- Sn$_3$AuSe$_2$ (P$\bar{3}$m1), elements: metals: r2SCAN+rVV10 lowest energy change on exchanging the positions of two dissimilar atoms 1.01 eV
- Sn$_6$Mn$_6$Sc (P6/mmm): r2SCAN meta-GGA lowest energy change on exchanging the positions of two dissimilar atoms 1.16 eV
- BiTeSe (C2/m): r2SCAN meta-GGA lowest energy change on exchanging the positions of two dissimilar atoms 1.34 eV
- Bi$_2$Pm (Pnma): r2SCAN meta-GGA lowest energy change on exchanging the positions of two dissimilar atoms 1.66 eV
- Ni2Ir13 (P-1): r2SCAN meta-GGA lowest energy change on exchanging the positions of two dissimilar atoms -0.04 eV
- K2Mg3SiP4 (C222): HSE06 hybrid DFT lowest energy change on exchanging the positions of two dissimilar atoms -0.19 eV
- fergusonite gadolinium niobate: r2SCAN meta-GGA lowest energy change on exchanging the positions of two dissimilar atoms 2.79 eV
- AuLa$_3$Si$_3$ (Imm2): r2SCAN meta-GGA lowest energy change on exchanging the positions of two dissimilar atoms -0.64 eV
- Cu4HfTe4 (R3m), elements: metals: r2SCAN+rVV10 lowest energy change on exchanging the positions of two dissimilar atoms 1.02 eV
- RbAs (P2$_1$2$_1$2$_1$): r2SCAN meta-GGA (remark: another defect is cheaper) lowest energy change on exchanging the positions of two dissimilar atoms 2.20 eV
- mu-Fe$_7$Nb$_6$ (R$\bar{3}$m): r2SCAN meta-GGA lowest energy change on exchanging the positions of two dissimilar atoms 0.50 eV
- Fe7Ga (P4/mmm), elements: metals: r2SCAN meta-GGA lowest energy change on exchanging the positions of two dissimilar atoms -0.09 eV